First-principles data

Within r²SCAN, tetragonal Ca2MgAu4Si3 [P-4m2] is found to have a reflectance (450 nm) of 45 %, a reflectance (550 nm) of 49 %, a reflectance (633 nm) of 50 % and a reflectance (650 nm) of 51 %.